Task: estimate the r2SCAN result for SnNb3S6 (space group P6322, No. 182).
Answer: shear modulus 44.1 GPa, Young's modulus 108 GPa, negative ratio of transverse to axial strain 0.22, density 4.60 g/cm3, B 61.0 GPa and universal anisotropy index A^U 0.79
As measured, SnNb3S6 (hexagonal, Sn-intercalated NbS2) has a density of 4.707 g/cm³ (calculated from X-ray cell).

Q: What does r2SCAN give for beta-beryllium oxide?
A: The shear modulus is 140 GPa, the Young's modulus is 344 GPa, the negative ratio of transverse to axial strain is 0.23, the density is 2.92 g/cm3, the B is 211 GPa and the universal anisotropy index A^U is 0.14.
As measured, it has a density of 2.69 g/cm³ (β, tetragonal, theoretical density, high-temperature phase). As measured, BeO (P63mc) has a Young's modulus of 345 GPa and a bulk modulus of 214 GPa (ultrasonics). As measured, BeO (hexagonal, P63mc) has a Poisson's ratio of 0.26 (ceramic, 99.5% pure). As measured, BeO (wurtzite, P63mc) has a shear modulus of 167 GPa.

Q: What does r2SCAN give for Ti4Rh2In5 (space group P2/m, No. 10)?
A: The shear modulus is 55.7 GPa, the Young's modulus is 143 GPa, the negative ratio of transverse to axial strain is 0.28, the density is 7.83 g/cm3, the B is 107 GPa and the universal anisotropy index A^U is 0.25.

Task: estimate the r2SCAN result for NbPt5 (space group Cmmm, No. 65).
Answer: shear modulus 88.5 GPa, Young's modulus 239 GPa, negative ratio of transverse to axial strain 0.35, density 19 g/cm3, B 262 GPa and universal anisotropy index A^U 0.31

Task: estimate the r2SCAN result for Co5IrAl6 (space group Cmmm, No. 65).
Answer: shear modulus 130 GPa, Young's modulus 314 GPa, negative ratio of transverse to axial strain 0.21, density 7.60 g/cm3, B 181 GPa and universal anisotropy index A^U 0.27

Task: estimate the r2SCAN result for TiPdBi (space group I4/mmm, No. 139).
Answer: shear modulus 25.8 GPa, Young's modulus 70.5 GPa, negative ratio of transverse to axial strain 0.37, density 9.93 g/cm3, B 89.4 GPa and universal anisotropy index A^U 3.9

Task: estimate the r2SCAN result for BaPtZnGa (space group R3m, No. 160).
Answer: shear modulus 22.4 GPa, Young's modulus 60.1 GPa, negative ratio of transverse to axial strain 0.34, density 7.93 g/cm3, B 60.5 GPa and universal anisotropy index A^U 2.4

Q: What does r2SCAN give for BiInSnO6 (space group P42nm, No. 102)?
A: The shear modulus is 76.1 GPa, the Young's modulus is 199 GPa, the negative ratio of transverse to axial strain is 0.31, the density is 7.70 g/cm3, the B is 171 GPa and the universal anisotropy index A^U is 2.0.

Task: estimate the r2SCAN result for YAu4In (space group Cmmm, No. 65).
Answer: shear modulus 27.0 GPa, Young's modulus 75.1 GPa, negative ratio of transverse to axial strain 0.39, density 13.9 g/cm3, B 111 GPa and universal anisotropy index A^U 1.4

Task: estimate the r2SCAN result for CaScAl4 (space group F-43m, No. 216).
Answer: shear modulus 56.4 GPa, Young's modulus 136 GPa, negative ratio of transverse to axial strain 0.20, density 2.74 g/cm3, B 76.2 GPa and universal anisotropy index A^U 0.01

Task: estimate the r2SCAN result for MgZr2Al3 (space group R-3m, No. 166).
Answer: shear modulus 90.7 GPa, Young's modulus 212 GPa, negative ratio of transverse to axial strain 0.17, density 4.30 g/cm3, B 106 GPa and universal anisotropy index A^U 0.01

Task: estimate the r2SCAN result for MgAgZn2 (space group Pmmn).
Answer: shear modulus 31.8 GPa, Young's modulus 84.1 GPa, negative ratio of transverse to axial strain 0.32, density 6.82 g/cm3, B 76.7 GPa and universal anisotropy index A^U 0.88

Task: estimate the r2SCAN result for MgAl2Si2 (space group P-3m1, No. 164).
Answer: shear modulus 39.6 GPa, Young's modulus 99.9 GPa, negative ratio of transverse to axial strain 0.26, density 2.34 g/cm3, B 68.2 GPa and universal anisotropy index A^U 0.43

Q: What does r2SCAN give for Co2NiAl3 (space group P4/mmm)?
A: The shear modulus is 113 GPa, the Young's modulus is 280 GPa, the negative ratio of transverse to axial strain is 0.24, the density is 6.17 g/cm3, the B is 177 GPa and the universal anisotropy index A^U is 0.58.

Task: estimate the r2SCAN result for Ba2MgGa2P4 (space group C2/m, No. 12).
Answer: shear modulus 30.4 GPa, Young's modulus 76.5 GPa, negative ratio of transverse to axial strain 0.26, density 4.36 g/cm3, B 52.1 GPa and universal anisotropy index A^U 0.62

Q: What does r²SCAN+rVV10 give for CuInTeS (space group I212121)?
A: The shear modulus is 23.0 GPa, the Young's modulus is 61.4 GPa, the negative ratio of transverse to axial strain is 0.34, the density is 5.58 g/cm3, the B is 62.1 GPa and the universal anisotropy index A^U is 0.90.